{"formula": "restructured form of amorphous Al2O3 with F", "case": "one impact of a neutral 35 eV Ar atom, incident along the normal, aimed at a point 0.1 Å from the middle of the widest gap between the top atoms, on a line that passes 0.39 Å from Al 1.4 Å below the top and 1.55 Å from O 0.9 Å below the top, slab at 0 K, depths below the host's highest atom, negative above it", "xc": "r²SCAN molecular dynamics", "remark": "one trajectory, not a mean; a learned potential made the glass", "slab kinetic energy at 64.6 fs [eV]": 13.01, "slab kinetic energy at 107 fs [eV]": 9.44, "slab kinetic energy at 147.3 fs [eV]": 9.21, "slab kinetic energy at 168.3 fs [eV]": 9.31, "slab kinetic energy at 207.4 fs [eV]": 8.51, "slab kinetic energy at 248.7 fs [eV]": 8.18}